Calculated properties

Q: What does r²SCAN with HSE06 band edges give for an interstitial hydrogen atom in La3AgSiSe7 (P63) (in the growth that favours it most)?
A: The formation energy E_f of the defect with charge +1 for a Fermi level at the top of the valence band is 0.70 eV and the formation energy E_f of the defect with charge -1 for a Fermi level at the top of the valence band is 2.98 eV.

Q: What does DFT (r2SCAN) give for a (11-2)-oriented surface of CaCr(PO4)2 (C2/m) (O-terminated, with O beneath)?
A: The calculated surface band gap is 0.29 eV.

Task: estimate the r²SCAN+U result for the (100) surface of V3O7 (C2/c) (ending in O over O and VO).
Answer: E_surf 0.5 J m⁻²

Task: estimate the DFT (r2SCAN) result for a (103)-oriented surface of Zr2Zn (I4/mmm) (Zr2Zn-terminated, with Zr2Zn beneath).
Answer: outward shift δz of outer Zr atoms with respect to mid-slab -0.11 angstrom and outward shift δz of outer Zn atoms with respect to mid-slab 0.04 angstrom

Task: estimate the hybrid DFT (HSE06) result for a (10-11)-oriented surface of BaCa2Se3 (P-3m1) (terminated by half a plane of Se, with Ca, Se and Ba beneath, from the bulk band edges).
Answer: ionisation energy 5.3 eV

Q: What does DFT (r2SCAN) give for a (110)-oriented surface of Sc3SnB (Pm-3m) (terminated by half a plane of Sc, with ScSnB beneath)?
A: The directionally averaged tensile surface stress is 0.8 N/m.

Q: What does DFT (r2SCAN) give for the (10-10) surface of La3AgGeS7 (P63) (ending in S over S and La)?
A: The E_surf is 0.6 J m⁻².

Task: estimate the hybrid DFT (HSE06) result for the (110) surface of Ag3PO4 (I-42m) (ending in half a plane of Ag over O, from the bulk band edges).
Answer: EA 5.5 eV

Task: estimate the hybrid DFT (HSE06) result for a gallium-on-zirconium substitution neighboring a nitrogen-on-oxygen substitution in monoclinic ZrO2 (P21/c) (remark: Ga_Zr–N_O(+6) may not be converged).
Answer: defect magnetic moment μ in the q = +6 state 0 μ_B

Q: What does hybrid DFT (HSE06) give for Zn on Sb's site in SrZn2Sb2 (P-3m1)?
A: The transition level ε(+/0) measured from the VBM is 0.17 eV, the transition level ε(+/0) measured down from the CBM is 0.21 eV, the transition level ε(0/-) measured from the VBM is 0.27 eV and the transition level ε(0/-) measured down from the CBM is 0.10 eV.

Q: What does DFT (r2SCAN) give for a (11-1)-oriented surface of Mg8Rh2Pd (C2/m) (Mg-terminated, with Mg and Mg beneath)?
A: The E_surf is 0.9 J m⁻².

Task: estimate the DFT (r2SCAN) result for a (110)-oriented surface of InAl3P4 (P-43m) (InAlP2-terminated, with P beneath, from the bulk band edges).
Answer: EA 3.7 eV